Calculated properties

the reaction POF3* → PF3* + O* on Mo(110) was studied in harmonic transition-state theory on rev-vdW-DF2 (remark: this method missed its lab check on barriers), where its 200 °C forward rate constant, log10(k/s⁻¹) equals 12.1, its 300 °C forward rate constant, log10(k/s⁻¹) equals 12.2, its 400 °C forward rate constant, log10(k/s⁻¹) equals 12.2, its common logarithm of the rate constant of the back reaction in s⁻¹ per site, at 300 °C and unit coverages equals 0.7 and its log10 of the reaction probability per gas-surface collision at 300 °C equals 0.0.